Computed values

Task: estimate the r2SCAN result for O vacancy with added Se near the amorphous Al2O3/amorphous InGaZnO4 interface (depth in a-Al2O3 = 0.6 Å, relative to interface 1) (remark: one site in one model; includes a wider rearrangement of the stack; the same calculation in HSE06 missed its lab check).
Answer: transition level above valence band of amorphous InGaZnO4 (+2/0) 1.35 eV

Q: What does HISS give for an O vacancy near the interface of amorphous SiO2 on amorphous InGaZnO4 (model 2) (3.4 Å into the amorphous InGaZnO4 from interface 2, at a site bonded to 1 Ga + 1 In + 1 Zn) (remark: one site in one model; a metastable level in HSE06; the glass itself may hold the carrier; the same calculation in HSE06 missed its lab check)?
A: The transition level above valence band of amorphous InGaZnO4 (+1/0) is 2.68 eV.